Calculated properties

1. GaO4V [C2/m]: SCAN (remark: doubtful) electron band mass 1.80 mₑ
2. OSZn2 [I-42d]: DFT-PBEsol electron band mass 0.15 mₑ